First-principles data

r²SCAN+rVV10 run on cubic Laves phase MgCu2(100)/tetragonal Ba4Sb2O(001) junction (remark: this method failed a lab check: work of separation) finished: work of separation = 1.08 J/m^2
r²SCAN+rVV10 run on Li3PO4(010) (lithiophosphate type) with a Ru(0001) overlayer (remark: this method failed a lab check: a work of adhesion's change between two substrates) finished: work of separation = 0.83 J/m^2, effective work of adhesion min(W_sep, 2γ_metal) = 0.83 J/m^2, Young–Dupré contact angle = 138 °
r²SCAN+rVV10 run on orthorhombic Sb2S3(100)/rhombohedral BiFeO3(11-20) junction finished: work of separation = 0.59 J/m^2, minimum interfacial distance = 2.15 angstrom, interface dipole potential = -0.34 eV
r²SCAN+rVV10 run on P3121 IrGe4(0001) on Pm-3m RuAl(110) finished: work of separation = 3.21 J/m^2, minimum interfacial distance = 2.36 angstrom, V_CPD = -0.21 eV
r²SCAN+rVV10 run on B-terminated AlB2(10−14) (aluminium diboride type) with a TiAl(101) overlayer (remark: this method failed its lab check) finished: work of separation = 3.50 J/m^2, effective work of adhesion min(W_sep, 2γ_metal) = 3.50 J/m^2, Young–Dupré contact angle = 45 °
r²SCAN+rVV10 run on Fm-3m Pb(100) on R32 Ni3S2(10-11) finished: work of separation = 1.14 J/m^2, minimum interfacial distance = 2.64 angstrom, V_CPD = -0.82 eV
r²SCAN+rVV10 run on body-centered tetragonal Pa(110)/hexagonal MoS2(0001) junction (remark: this method failed a lab check: work of separation) finished: work of separation = 1.76 J/m^2
r²SCAN+rVV10 run on cubic BeSe(100)/rhombohedral CaCO3(10-14) junction finished: work of separation = 1.03 J/m^2, minimum interfacial distance = 1.57 angstrom, interface dipole potential = 1.56 eV